crystal; case; method; remark; result
PH3 on the bare nickel (111) surface; non-dissociative adsorption, θ = 1.20 nm⁻²; r²SCAN+rVV10; at best metastable, as a reacted form is lower in r2SCAN+rVV10; "shortest bond from adsorbate P to surface Ni 2.11 Å; shortest bond from adsorbate H to surface Ni 1.56 Å; largest change in P-H bond length on adsorption 0.231 Å"
PH3 adsorbed on Ni/Si-terminated NiSi(111); -; rev-vdW-DF2; -; "shortest bond from adsorbate P to surface Ni 2.19 Å; longest P-H bond length within the adsorbate 1.43 Å"
PH3/NiAl(110) adsorption system with a bare substrate; non-dissociative adsorption, θ = 1.08 nm⁻²; r²SCAN+rVV10; -; "shortest bond from adsorbate P to surface Ni 2.15 Å; largest change in P-H bond length on adsorption -0.005 Å"